Compound, Symmetry, System, Theory, Remark, Result
wurtzite gallium nitride, -, -, "r2SCAN+rVV10, for one domain at 0 K", -, magnitude of d_33 along [001] 2.7 pC/N
K₂Ta₃Cl₉, C2/m, -, DFT-HSE06, -, theoretical band gap E_g 1.91 eV
Na6MgCl8, Fm-3m, (210) surface, DFT-r2SCAN, -, surface energy 0.29 J m-2
NaBa₃O, P6₃/mmc, (20-21) surface plane, DFT-r2SCAN, perhaps lowered by a distortion, surface energy 0.26 J m-2
Cr3AlC2, P63/mmc, -, DFT-r2SCAN, the magnetic order is undecided, "largest site-resolved magnetic moment 1.80 μ_B; saturation magnetic polarisation J_s 0.41 T; magnitude of the spin polarization at the Fermi level 8 %; lowest energy among non-FM spin configurations, referenced to FM -31 meV per magnetic atom"
Zn₅TeSe₄, P3m1, -, r2SCAN+rVV10, -, cell volume per atom 23.6 Å³ per atom
Ba₃SrRe₂O₉, P-3m1, -, DFT-r2SCAN, -, cell volume per atom 14.8 Å³ per atom
Li₂HgSnTe₄, I-42m, -, G₀W₀@r2SCAN, -, "fast impact-ionisation onset E_onset (electrons, G0W0) 5.81 eV; theoretical G0W0 band gap used for the impact ionization rates 1.56 eV; G_0W_0 lifetime τ_e at E − E_CBM = 15 eV 0.56 fs"
Zr₆BN₄, C2/m, -, DFT-r2SCAN, -, magnetization M 0.00 μB/atom
In2GeTe, I-42d, temperature: 300, DFT-HSE06, k-mesh untested, "κ_L along the highest-κ_L direction (BTE, HSE06, 300 K) 5.71 W m-1 K-1; average lattice thermal conductivity without isotope scattering at 300 K from the Boltzmann transport equation using HSE06 5.57 W m-1 K-1; κ_L along a at 300 K (HSE06, BTE) 5.71 W m-1 K-1; κ_ph,b (300 K, HSE06 BTE) 5.71 W m-1 K-1; HSE06 κ_ph(300 K) along the crystallographic c axis from the Peierls–Boltzmann equation 5.09 W m-1 K-1"
CdZnGe₂P₄, P2₁2₁2, -, DFT-HSE06, -, cell volume per atom 21.3 Å³ per atom
Mg₂CdZn₂Se₅, Cmc2₁, (530) surface plane, r2SCAN+rVV10, -, surface energy 0.52 J m-2
KSmS₂, R-3m, -, DD-r2SCANH, 4f levels left out, theoretical band gap E_g 3.93 eV
CaNiGe₂, Cmcm, "(100) surface plane, NM calculation", DFT-r2SCAN, -, electron work function 3.75 eV
GdV₂O₄, Fddd, -, r2SCAN+U, -, magnetization M 0.00 μB/atom
Zr3Ga5, Cmcm, -, revTPSS, -, E_f -0.73 eV atom⁻¹
Al₂VO₅, Cmcm, -, DFT-HSE06, -, theoretical minimum direct band gap 2.26 eV
TaMnPd₆, P4/mmm, -, DFT-r2SCAN, -, G 73 GPa; elastic modulus (E) 194 GPa
ScCuGe, P-62m, -, DFT-r2SCAN, -, magnetization M 0.00 μB/atom
stannite Cu2CdSiTe4, I-42m, -, Boltzmann equation in r2SCAN+rVV10, -, "relative coherence contribution to the lattice thermal conductivity at 300 K (BTE, r2SCAN) 1.95 %; κ_L,max/κ_L,min at 300 K (r2SCAN, BTE) 1.27; lattice contribution to the thermal conductivity along the least conducting axis at 300 K, calculated by solving the BTE with the r²SCAN functional 4.28 W m-1 K-1; r2SCAN+vdW average phonon linewidth-to-frequency ratio at 300 K 1.6 %; average lattice thermal conductivity at 300 K from the Boltzmann transport equation with r2SCAN 5.04 W m-1 K-1"
AgCu₂SbS₄, Pmn2₁, -, r2SCANh, -, theoretical band gap E_g 0.76 eV
Ni2Si, I4/mmm, -, DFT-r2SCAN, -, "product λ⟨ω²⟩ of EPC constant and mean square phonon frequency 134 meV²; ω_log (r2SCAN, with any SOC correction) 19.1 meV"
Mg₃Ga₂Se₆, R3, -, "r2SCAN+rVV10 with the gap of HSE06, with independent particles", -, largest principal value of the long-wavelength refractive index n_∞ 2.31; oscillator energy in the single-oscillator model of refractive index dispersion 5.9 eV
LuInO3, P63cm, -, r2SCAN+rVV10, -, cell volume per atom 13.4 Å³ per atom
TiNb₃N₄, Pm-3m, (310) surface plane, DFT-r2SCAN, perhaps lowered by a distortion, surface energy 1.66 J m-2
Li3V2(HPO4)2(PO4)2, P1, -, "r2SCAN+DMFT at 600 K with no U on the anions, paramagnetic, at long wavelengths", -, DMFT refractive index n in the long-wavelength limit 1.817
SrW₂O₆, Pnma, (010) surface plane, DFT-r2SCAN, -, surface energy 1.25 J m-2
Sc2Ti3Ge4, P21/c, (30-2) surface, DFT-r2SCAN, -, surface energy 1.68 J m-2
Pb2SeS, R-3m, -, perturbation theory (r2SCAN), -, ion-clamped dielectric constant passed to AMSET 15.4
CdGa4As4S, R3m, -, r2SCAN+rVV10, -, magnetization M 0.00 μB/atom
Sc2Ti2O7, C2/m, -, "HSE06, on the structure from r2SCAN, of the electrons alone, at long wavelengths", -, HSE06 birefringence 0.090; n_HSE06 1.988
CuCd2InS4, I-42m, -, DFT-HSE06, -, cell volume per atom 23.5 Å³ per atom